- amorphous mixed oxide of indium, gallium and zinc in the atomic proportions 2:1:2, O atom (bonded to 2 In and 2 Ga; to 1 In, 2 Ga and 1 Zn without the defect; 3.84 Å from the defect) at interstitial H (charge -1; as a hydroxyl; nearest metals Ga at 2.3 Å, In at 2.4 Å, In at 2.6 Å, Zn at 2.7 Å and In at 2.9 Å): HSE06 on r²SCAN geometries (remark: such values missed their lab check; a learned potential made the glass; metals trap two of the electrons, and in HSE06 such forms are almost never as stable as charge +1) ¹⁷O quadrupolar coupling constant C_Q -3.22 MHz
- amorphous In-Ga mixed oxide with a molar In-to-Ga ratio of 3:1, O atom (bonded to 3 In; 2.57 Å from the defect) at interstitial H (charge -1; as a hydroxyl; nearest metals In at 2.6 Å, In at 2.8 Å, In at 2.8 Å, In at 2.9 Å and Ga at 3.0 Å): DFT-r2SCAN (remark: such values missed their lab check; a learned potential made the glass; the structure isn't a minimum in HSE06; it may ionize in a larger cell; metals trap two of the electrons, and in HSE06 such forms are almost never as stable as charge +1; includes a lasting rearrangement of the glass) ¹⁷O quadrupolar coupling constant C_Q 5.32 MHz, η (EFG) 0.45
- amorphous mixed oxide of indium, gallium and zinc in the atomic proportions 3:1:1, O atom (bonded to 3 In and 1 Ga; 2.94 Å from the defect) at an O vacancy (charge 0; the missing O was bonded to 2 In and 1 Ga; nearest metals Ga at 1.6 Å, In at 1.9 Å, In at 2.6 Å, In at 3.5 Å and In at 3.7 Å): DFT-r2SCAN (remark: such values missed their lab check; a learned potential made the glass; it may ionize in a larger cell) ¹⁷O quadrupolar coupling constant C_Q 3.93 MHz, η (EFG) 0.47
- non-crystalline In2O3, O atom (bonded to 3 In; 2.67 Å from the defect) at an O vacancy (charge +2; the missing O was bonded to 4 In; nearest metals In at 2.3 Å, In at 2.5 Å, In at 2.5 Å, In at 2.6 Å and In at 3.1 Å): HSE06 on r²SCAN geometries (remark: such values missed their lab check; a learned potential made the glass) ¹⁷O quadrupolar coupling constant C_Q 4.41 MHz
- amorphous mixed oxide of indium, gallium and zinc in the atomic proportions 1:1:4, O atom (bonded to 1 In, 1 Ga and 1 Zn; to 2 In, 1 Ga and 1 Zn without the defect; 2.28 Å from the defect) at an O vacancy (charge +2; the missing O was bonded to 1 In, 1 Ga and 2 Zn; nearest metals Zn at 1.7 Å, Zn at 2.1 Å, Ga at 2.3 Å, In at 2.7 Å and Zn at 3.1 Å): LAK on r²SCAN geometries (remark: such values missed their lab check; a learned potential made the glass; the sign means little, as η is near 1) ¹⁷O quadrupolar coupling constant C_Q -3.39 MHz
- non-crystalline InGaZnO4 formed by cooling at 3 kelvin per picosecond, O atom (bonded to 1 Ga and 2 Zn; 1.76 Å from the defect) at interstitial H (charge -1; as a hydroxyl; nearest metals Zn at 2.2 Å, In at 2.6 Å, Ga at 2.6 Å, In at 2.7 Å and In at 2.8 Å): LAK on r²SCAN geometries (remark: such values missed their lab check; a learned potential made the glass; metals trap two of the electrons, and in HSE06 such forms are almost never as stable as charge +1; includes a lasting rearrangement of the glass) ¹⁷O quadrupolar coupling constant C_Q 4.53 MHz
- amorphous In-Ga mixed oxide with a molar In-to-Ga ratio of 1:5, O atom (neighbours Ga at 1.93 Å (which has 6 O), Ga at 1.99 Å (5 O), Ga at 2.16 Å (5 O), Ga at 2.20 Å (3 O); 2.96 Å from the defect) at an O vacancy holding one H (charge -1; as H on metal; the missing O was bonded to 1 In and 3 Ga; nearest metals Ga at 1.5 Å, Ga at 2.1 Å, Ga at 2.1 Å, In at 2.3 Å and In at 3.5 Å): LAK on r²SCAN geometries (remark: such values missed their lab check; a learned potential made the glass; metals trap two of the electrons, and in HSE06 such forms are almost never as stable as charge +1) ¹⁷O quadrupolar coupling constant C_Q -3.17 MHz, η (EFG) 0.23
- amorphous In-Zn mixed oxide with a molar In-to-Zn ratio of 1:1, O atom (bonded to 2 In and 2 Zn; 3.93 Å from the defect) at interstitial H (charge +1; as a hydroxyl; nearest metals Zn at 2.2 Å, Zn at 2.3 Å, In at 2.4 Å, Zn at 2.8 Å and In at 2.9 Å): LAK on r²SCAN geometries (remark: such values missed their lab check; a learned potential made the glass) ¹⁷O quadrupolar coupling constant C_Q 2.60 MHz
- amorphous mixed oxide of indium, gallium and zinc in the atomic proportions 2:1:3, O atom (bonded to 1 In and 3 Zn; 3.27 Å from the defect) at an O vacancy holding one H (charge -1; as H on metal; the missing O was bonded to 1 In and 2 Zn; nearest metals Zn at 1.9 Å, Zn at 2.2 Å, In at 2.4 Å, In at 2.8 Å and Zn at 3.1 Å): DFT-r2SCAN (remark: such values missed their lab check; a learned potential made the glass; it may ionize in a larger cell; metals trap two of the electrons, and in HSE06 such forms are almost never as stable as charge +1) ¹⁷O quadrupolar coupling constant C_Q -1.58 MHz, η (EFG) 0.42
- amorphous mixed oxide of indium, gallium and zinc in the atomic proportions 5:1:3, O atom (bonded to 1 In and 2 Ga; 3.40 Å from the defect) at interstitial H (charge -1; as a hydroxyl; nearest metals Zn at 2.5 Å, Zn at 2.6 Å, Zn at 2.6 Å, In at 2.9 Å and In at 2.9 Å): DFT-r2SCAN (remark: such values missed their lab check; a learned potential made the glass; metals trap two of the electrons, and in HSE06 such forms are almost never as stable as charge +1; includes a lasting rearrangement of the glass) ¹⁷O quadrupolar coupling constant C_Q 4.94 MHz, η (EFG) 0.20
- amorphous mixed oxide of indium, gallium and zinc in the atomic proportions 1:3:2, O atom (bonded to 1 In, 1 Ga and 2 Zn; 3.75 Å from the defect) at interstitial H (charge +1; as a hydroxyl; nearest metals Ga at 2.4 Å, Zn at 2.5 Å, Zn at 2.8 Å, Zn at 2.9 Å and Zn at 2.9 Å): LAK on r²SCAN geometries (remark: such values missed their lab check; a learned potential made the glass) ¹⁷O quadrupolar coupling constant C_Q 2.73 MHz
- amorphous mixed oxide of indium, gallium and zinc in the atomic proportions 2:2:1, O atom (bonded to 1 In, 2 Ga and 1 Zn; 3.23 Å from the defect) at interstitial H (charge -1; as H on metal; nearest metals In at 1.9 Å, In at 2.0 Å, In at 2.2 Å, Zn at 2.9 Å and Ga at 3.2 Å): DFT-r2SCAN (remark: such values missed their lab check; a learned potential made the glass; usually not the lowest form at this charge) ¹⁷O quadrupolar coupling constant C_Q -2.82 MHz, η (EFG) 0.86